PbGe5 in C2/m, +1.5% uniaxial strain along [100] | DFT (PBE) | volume: 26.9 Å^3/atom